DFT results

Crystal; Symmetry; Case; Theory; Remark; Surface energy [J/m²]; observed
β-MoSi2; P6222; (0001) surface, 4.4 Å film; PET-MAD-S 1.6 (machine-learned potential); -; 2.03; -
stishovite (SiO2); P42/mnm; (110) surface, 8.9 Å film; PBE; doubtful: it includes the strain energy of another functional's geometry; 1.34; SiO2 (phase not stated): mean surface energy = 0.287 J/m²